DFT results

Si(100)-(2×1), with one Cl on each dimer atom, F atom (in CF2; bonded to C; one of 2 alike) of reacted CF2 (inserted into a surface Si-Si bond), coverage 0.85 per nm²; PBEsol ΔSCF on r²SCAN+rVV10 geometries (remark: other products may be lower); F 1s core-level binding energy (CLBE, from the surface's pre-adsorption vacuum level, aligned to one measured peak) 691.41 eV
α-cristobalite SiO2(101) slab with single (Q3) silanols at a coverage of 4.9 nm⁻², F atom (in F5W; bonded to W; accepting an H bond from O; one of 5 alike) of the adsorbed product of the step O-H* + WF6 → O-WF5* + HF, coverage 0.61 per nm²; r²SCAN ΔSCF on r²SCAN+rVV10 geometries (remark: its lab check passed, but had no case like this; the product may have lower forms; less sure, as electrons probably drifted into a level that the hole pulls down); F 1s core-level binding energy (CLBE, from the surface's pre-adsorption vacuum level, aligned to one measured peak) 692.14 eV